| crystal | symmetry | system | functional | remark | result |
|---|---|---|---|---|---|
| NaSr₃Be₃(BO₃)₃F₄ | No. 160 | holes | HSE06 + SOC | - | Seebeck coefficient (1e+18 cm⁻³ doping, 900 K) 744 uV/K; Seebeck coefficient (1e+19 cm⁻³ doping, 900 K) 546 uV/K; Seebeck coefficient (1e+20 cm⁻³ doping, 900 K) 348 uV/K; Seebeck coefficient (1e+21 cm⁻³ doping, 900 K) 150 uV/K |
| Si₂Te | No. 63 | - | HSE06 + SOC | - | intrinsic carrier concentration at 300 K 5e+18 cm⁻³; intrinsic carrier concentration at 600 K 2.1e+19 cm⁻³; intrinsic carrier concentration at 900 K 4.5e+19 cm⁻³ |
| ordered In₀.₈₇₅Al₀.₁₂₅Sb | No. 216 | electrons as charge carriers | r²SCAN + SOC | The undoped crystal's own electrons and holes change the coefficient by 10 μV/K or more up to 10¹⁸ per cm³ at 600 K and up to 10¹⁸ at 900 K, and the second set's often at heavier doping and lower temperature too. Those values hang on the gap, and on giving electrons and holes the same relaxation time. r2SCAN usually makes a gap too narrow. HSE06 gives these bands a gap of 0.38 eV | Seebeck coefficient (1e+18 cm⁻³ doping, 900 K) -113 uV/K; Seebeck coefficient (1e+19 cm⁻³ doping, 900 K) -156 uV/K |
| ordered Zr₀.₂₅Ti₀.₇₅N | No. 221 | T = 600 K | DFT (r2SCAN) | - | cubic anharmonicity of the forces at classical thermal amplitudes as a percentage of the harmonic term 16; percentage contribution of four-phonon processes to the scattering of heat-carrying phonons 20; percentage contribution of tunneling to thermal conductivity 5 |